[HSE12s] NiLaO6I (space group P312), (11-20) facet, 5.2 Å film: net moment = 0.22 μB/atom
[DFT (PBEsol)] Cu3NiO4 (space group Fmmm): net moment = 0.08 μB/atom
[HSE06 hybrid DFT] Rh3NiGa2 (space group P4/mmm), (110) surface, 4.2 Å film: net moment = 0.38 μB/atom
[DFT-LDA] InCrO2 (space group R-3m), (11-20) surface, 9.0 Å film: net moment = 0.71 μB/atom
[DFT (PBEsol)] MnOF2 (space group P21/c), (010) facet, 4.9 Å film: net moment = 1.00 μB/atom
[r2SCAN meta-GGA] Ni5Pt (space group P4/mmm), (110) facet, 10.9 Å film: net moment = 0.70 μB/atom
[DFT (PBEsol)] CuO2Br (space group R-3m), (11-20) surface, 6.3 Å film: net moment = 0.00 μB/atom
[r2SCAN meta-GGA] Sr2Mn4Si3Ge (space group Amm2): net moment = 1.57 μB/atom
[WC] GaNi2AgF8 (space group Cmmm): net moment = 0.33 μB/atom
[r2SCAN+rVV10] Fe3Zr2Si (space group P63/mmc), (10-10) facet, 12.8 Å film: net moment = 0.89 μB/atom
[DFT-LDA] gamma-MnO2 (space group C2/m), (001) surface, 15.0 Å film (remark: not the ground state): net moment = 1.00 μB/atom
[r2SCAN+rVV10] FeLiCs2Cl6 (space group Fm-3m), (110) facet, 10.6 Å film (remark: not the ground state): net moment = 0.50 μB/atom
[DFT-LDA] VSn2 (space group P6422), (0001) surface, 4.9 Å film: net moment = 0.94 μB/atom
[vdW-DF-cx+SOC] CsCeS2 (space group R-3m): net moment = 0.24 μB/atom
[DFT (PBEsol)] CoPtGe, (010) slab, about 9 Å thick (on the ordered crystal's own axes), with Ni for the outermost Co: net moment = 0.01 μB/atom
[r2SCAN meta-GGA] V2ZrHfSe8 (space group C2/m), freestanding sheet, 2 layers: net moment = 0.19 μB/atom
[HSE12s] FeCo3Ni2 (space group C2/m): net moment = 1.92 μB/atom
[DFT (PBEsol)] Co3AlMo2Ti6 (space group Cmmm): net moment = 0.05 μB/atom
[DFT-LDA] InZnMoF6 (space group P312), (11-20) facet, 11.0 Å film: net moment = 0.33 μB/atom
[DFT (PBEsol)] MnNbLaGe2 (space group I-4m2): net moment = 0.40 μB/atom
[DFT (PBEsol)] AlFe2 (space group I4/mmm), (100) facet, 4.3 Å film: net moment = 1.70 μB/atom
[DFT (PBEsol)] Pt2Ni3 (space group I4/mmm), (101) surface, 7.9 Å film: net moment = 0.54 μB/atom
[r2SCAN meta-GGA] RuVBaO6 (space group P312), (11-20) facet, 10.2 Å film (remark: not the ground state): net moment = 0.11 μB/atom
[DFT (PBEsol)] FePt2Ni6 (space group C2/m), (001) surface, 14.4 Å film: net moment = 0.83 μB/atom